First-principles data

compound & symmetry & case & functional & remark & result & observed \\
\hline
hexagonal Sc3Sn & P63/mmc & - & HSE06 & - & lowest zone-centre optic mode frequency (negative when imaginary) 109.4 cm⁻¹ & - \\
monoclinic Ca2Ti2SnSiO10 & C2 & +1.5% biaxial strain in the (010) plane & HSE06 & - & lowest zone-centre optic mode frequency (negative when imaginary) -219.8 cm⁻¹ & - \\
orthorhombic ZrGeO4 & Cmmm & -0.75% biaxial strain in the (001) plane & PBEsol & - & lowest zone-centre optic mode frequency (negative when imaginary) 112.4 cm⁻¹ & - \\
ZrPd2Au & I4/mmm & at 10 GPa & r²SCAN & - & lowest zone-centre optic mode frequency (negative when imaginary) 133.7 cm⁻¹ & - \\
monoclinic BeCd3S2Te2 & Cm & - & PBEsol & - & lowest zone-centre optic mode frequency (negative when imaginary) 27.87 cm⁻¹ & - \\
cubic ZrFe4Au & F-43m & - & HSE06 & - & lowest zone-centre optic mode frequency (negative when imaginary) 102.4 cm⁻¹ & - \\
Ga2Sb4N3As3 & Pmm2 & on the lattice of Ga2Al4N3As3 & r²SCAN & - & lowest zone-centre optic mode frequency (negative when imaginary) -199.7 cm⁻¹ & - \\
HfTaTi2N2 & Pm & - & PBEsol & - & lowest zone-centre optic mode frequency (negative when imaginary) 89.47 cm⁻¹; electron-phonon coupling strength λ 0.378; electronic MFP λe (T = 300 K) 4.693 nm & - \\
tetragonal AgInSn2 & P4/mmm & - & HSE06 & - & lowest zone-centre optic mode frequency (negative when imaginary) 31.96 cm⁻¹ & - \\
triclinic ZnScTlSSe3 & P1 & - & SevenNet-l3i5 (machine-learned potential) & - & lowest zone-centre optic mode frequency (negative when imaginary) 53.03 cm⁻¹ & - \\
monoclinic FePO & P21/c & - & r²SCAN & - & lowest zone-centre optic mode frequency (negative when imaginary) 144.2 cm⁻¹ & - \\
rhombohedral SrCaAsCl & R3m & - & PET-OMat-S (machine-learned potential) & - & lowest zone-centre optic mode frequency (negative when imaginary) 66.86 cm⁻¹ & - \\
tetragonal SrMg2Sn2 & I4/mmm & +2.4% uniaxial strain along [110], other dimensions held & MACE-MPA-0 (machine-learned potential) & - & lowest zone-centre optic mode frequency (negative when imaginary) 44.45 cm⁻¹ & - \\
cubic LiCdCl3 & Pm-3m & - & CHGNet 0.3.0 (machine-learned potential) & - & lowest zone-centre optic mode frequency (negative when imaginary) -232.3 cm⁻¹ & - \\
B11 TiAg & P4/nmm & +2.4% shear strain between [100] and [001] & HSE06 & - & lowest zone-centre optic mode frequency (negative when imaginary) 86.01 cm⁻¹ & - \\
cubic TaRu2Al & Fm-3m & on the lattice of TaCo2Al & r²SCAN & - & lowest zone-centre optic mode frequency (negative when imaginary) 224.7 cm⁻¹ & - \\
CsRbTe2 & Pmc21 & -2% biaxial strain in the (001) plane & HSE06 & - & lowest zone-centre optic mode frequency (negative when imaginary) 27.03 cm⁻¹ & - \\
CuYCl4 & I-4 & - & PBEsol & doubtful: it relaxed to a cell whose proportions differ from the given one's by over 8% & lowest zone-centre optic mode frequency (negative when imaginary) 50.32 cm⁻¹; average high-frequency dielectric constant 3.394; long-wavelength refractive index n∞ averaged over polarisation directions 1.842 & - \\
cubic ZrNiCuIn & F-43m & - & HSE06 & - & lowest zone-centre optic mode frequency (negative when imaginary) 124.0 cm⁻¹ & - \\
trigonal BTe & P-3m1 & - & rev-vdW-DF2 & - & lowest zone-centre optic mode frequency (negative when imaginary) 90.92 cm⁻¹; average lattice thermal conductivity at 300 K 41.26 W/(m·K); 300 K lattice thermal conductivity (LTC) transverse to the c axis 60.51 W/(m·K) & - \\
bct Si & I4/mmm & - & PBEsol & - & lowest zone-centre optic mode frequency (negative when imaginary) 134.2 cm⁻¹; average lattice thermal conductivity at 300 K 71.17 W/(m·K); 300 K lattice thermal conductivity (LTC) transverse to the c axis 62.38 W/(m·K); κL along the c axis at 300 K 88.75 W/(m·K); average κL at 300 K (isotopically pure) 73.71 W/(m·K) & Si (Fd-3m): thermal conductivity = 150 W/(m K) (bulk); Si (diamond cubic, Fd-3m): thermal conductivity = 150 W/(m K) (300 K); Si (diamond, Fd-3m): thermal conductivity = 1.5 W/(cm K) \\
monoclinic Au2GeO3 & Cc & - & PBEsol & - & lowest zone-centre optic mode frequency (negative when imaginary) 41.09 cm⁻¹ & - \\
rhombohedral Bi2O3 & R-3c & - & PBEsol & - & lowest zone-centre optic mode frequency (negative when imaginary) 80.11 cm⁻¹ & - \\
tetragonal Ag3BiS4 & I-42m & on the lattice of Ag3BiSe4 & PET-OMAD-S (machine-learned potential) & - & lowest zone-centre optic mode frequency (negative when imaginary) 48.39 cm⁻¹ & - \\
tetragonal NbCoGa2 & P4/mmm & on the lattice of VCoGa2 & PET-OMat-S (machine-learned potential) & - & lowest zone-centre optic mode frequency (negative when imaginary) 146.9 cm⁻¹ & - \\
monoclinic Mg3ZnO4 & C2/m & at 3 GPa & PBEsol & - & lowest zone-centre optic mode frequency (negative when imaginary) 158.7 cm⁻¹; average lattice thermal conductivity at 300 K 15.73 W/(m·K); average κL at 300 K (isotopically pure) 16.44 W/(m·K) & - \\
trigonal Ga2AlN2P & P3m1 & - & PET-OMAD-S (machine-learned potential) & - & lowest zone-centre optic mode frequency (negative when imaginary) 94.15 cm⁻¹ & - \\
tetragonal Sc2FeCuCo4C2 & I4/mmm & - & PBEsol & - & lowest zone-centre optic mode frequency (negative when imaginary) 77.11 cm⁻¹ & - \\
tetragonal ZrWCoSi2 & I-4m2 & +3% biaxial strain in the (110) plane & PBEsol & - & lowest zone-centre optic mode frequency (negative when imaginary) 96.68 cm⁻¹ & - \\
monoclinic BiS2 & C2/c & - & HSE06 & - & lowest zone-centre optic mode frequency (negative when imaginary) -82.12 cm⁻¹ & - \\
Ag3CuCl4 & I-42m & +3.6% biaxial strain in the (100) plane, other dimensions held & MACE-MPA-0 (machine-learned potential) & - & lowest zone-centre optic mode frequency (negative when imaginary) 35.70 cm⁻¹ & - \\
Sr4Al6O12Te & I-43m & - & HSE06 & - & lowest zone-centre optic mode frequency (negative when imaginary) 63.05 cm⁻¹ & - \\